Task: estimate the r2SCAN meta-GGA result for (10-11) cleavage of Sc in P6_3/mmc (cut between atomic planes 2.10 Å apart) (remark: a lower, probably false magnetic state was set aside).
Answer: traction at a rigid opening displacement of 0.15 Å 4.30 GPa, traction at a rigid opening displacement of 0.3 Å 7.32 GPa, traction at a rigid opening displacement of 0.45 Å 9.30 GPa, traction at a rigid opening displacement of 0.6 Å 10.6 GPa, traction at a rigid opening displacement of 0.8 Å 11.4 GPa and traction at a rigid opening displacement of 0.94 Å 11.6 GPa

Q: What does r2SCAN meta-GGA give for cleavage on the (0001) plane of Si in P63/mmc (hexagonal-diamond structure, cut between atomic planes 2.37 Å apart)?
A: The traction at a rigid opening displacement of 1.4 Å is 15.4 GPa, the traction at a rigid opening displacement of 1.9 Å is 4.78 GPa, the traction at a rigid opening displacement of 2.6 Å is 1.22 GPa and the traction at a rigid opening displacement of 3.6 Å is 0.18 GPa.

Q: What does r2SCAN meta-GGA give for cleavage on the (100) plane of TiAl in P4/mmm (L10 structure, cut between atomic planes 1.99 Å apart, with Ti and Al outermost on both sides) (remark: r2SCAN probably overstates the clean faces' magnetism)?
A: The traction at a rigid opening displacement of 1.05 Å is 19.0 GPa, the traction at a rigid opening displacement of 1.4 Å is 13.6 GPa, the traction at a rigid opening displacement of 1.9 Å is 6.60 GPa, the traction at a rigid opening displacement of 2.6 Å is 2.80 GPa and the traction at a rigid opening displacement of 3.6 Å is 0.83 GPa.

Task: estimate the r2SCAN meta-GGA result for (111) cleavage through a layer of substitutional In on Cu sites in Cu in Fm-3m (6.03 In per nm² or 1 per 3 primitive cells of the plane, neutral cell, cut between atomic planes 2.06 Å apart).
Answer: traction at a rigid opening displacement of 0.25 Å 13.7 GPa, traction at a rigid opening displacement of 0.45 Å 16.2 GPa, traction at a rigid opening displacement of 0.65 Å 15.4 GPa, traction at a rigid opening displacement of 0.9 Å 12.9 GPa, traction at a rigid opening displacement of 1.4 Å 7.72 GPa and traction at a rigid opening displacement of 2.2 Å 2.34 GPa

Task: estimate the r2SCAN meta-GGA result for cleavage on the (-201) plane of Ga2O3 in C2/m (β-gallia-type structure, axes b < c < a, β = 104°, cut between atomic planes 1.07 Å apart, with Ga outermost on both sides).
Answer: traction at a rigid opening displacement of 1.4 Å 16.9 GPa, traction at a rigid opening displacement of 1.9 Å 9.28 GPa, traction at a rigid opening displacement of 2.6 Å 3.92 GPa and traction at a rigid opening displacement of 3.6 Å 0.95 GPa

Task: estimate the r2SCAN meta-GGA result for (0001) cleavage of Y in P6_3/mmc (cut between atomic planes 2.85 Å apart) (remark: a lower, probably false magnetic state was set aside).
Answer: traction at a rigid opening displacement of 0.15 Å 3.32 GPa, traction at a rigid opening displacement of 0.3 Å 5.52 GPa, traction at a rigid opening displacement of 0.45 Å 6.64 GPa, traction at a rigid opening displacement of 0.6 Å 6.96 GPa, traction at a rigid opening displacement of 0.8 Å 7.63 GPa and traction at a rigid opening displacement of 1.05 Å 8.30 GPa

Q: What does r2SCAN meta-GGA give for (10-11) cleavage of Hf in P6_3/mmc (cut between atomic planes 2.02 Å apart) (remark: r2SCAN probably overstates the clean faces' magnetism)?
A: The traction at a rigid opening displacement of 0.15 Å is 9.38 GPa, the traction at a rigid opening displacement of 0.3 Å is 15.2 GPa, the traction at a rigid opening displacement of 0.45 Å is 17.8 GPa, the traction at a rigid opening displacement of 0.6 Å is 18.3 GPa, the traction at a rigid opening displacement of 0.8 Å is 18.2 GPa and the traction at a rigid opening displacement of 1.05 Å is 17.8 GPa.